Q: What does r²SCAN give for the (012) surface of Sc2Au (space group Pnma)?
A: The surface formation energy is 1.55 J m-2.

Q: What does r²SCAN give for Si₃₁Bi(310) surface (space group No. 217)?
A: The surface formation energy is 1.46 J m-2.

Task: estimate the r²SCAN result for ScAuAl(10-11) surface (space group No. 190).
Answer: surface formation energy 1.53 J m-2

Q: What does r2SCAN+rVV10 give for LaRhIn₂(021) surface (space group No. 63)?
A: The surface formation energy is 1.14 J m-2.

Q: What does r²SCAN give for LaMg₂Si₂(102) surface (space group No. 123)?
A: The surface formation energy is 1.19 J m-2.

Task: estimate the r²SCAN result for ScAuGe(10-12) surface (space group No. 186) (another cut).
Answer: surface formation energy 1.27 J m-2

Q: What does r²SCAN give for LiSc₂Tc(111) surface (space group No. 225) (another cut)?
A: The surface formation energy is 1.29 J m-2.